Computed values

compound; symmetry; method; shear modulus (Hill average) [GPa]; Young's modulus (Hill average) [GPa]; elastic constant C11 [GPa]; elastic constant C12 [GPa]; elastic constant C13 [GPa]; elastic constant C33 [GPa]
LaNi4Zn2; #139; PET-OMat-S (machine-learned potential); 39.35; 105.6; 171.7; 93.11; 76.24; 167.8
Nb2V2W; #166; SevenNet-l3i5 (machine-learned potential); 34.59; 98.20; 252.2; 181.2; 184.9; 228.3